First-principles data

At the r²SCAN on r²SCAN+rVV10 geometries level, a surface Ir atom (bonded to 9 Ir, and to Cl of the adsorbate; 1.2 Å below the adsorbate-free surface's top heavy atom; one of 2 alike) beside intact adsorbed MoO2Cl2 on Ir(111), with a quarter layer of O in fcc hollows (2×2) (coverage 0.98 per nm²) (remark: a bond of the surface opens) shows an Ir Bader charge (ground state) of 0.08 e, a Bader charge on core-ionised Ir, counting the hole's positive charge of -0.08 e and a peak-to-peak variation of the initial-state iridium 4f7/2 shift among like atoms of 0.23 eV.